First-principles data

Li2Ba2BiSb (space group Imma, #74) / TPSSh (remark: doubtful: it includes the strain energy of another functional's geometry) / formation energy referenced to the P4/nmm phases of LiBaBi and LiBaSb: -0.726 meV/atom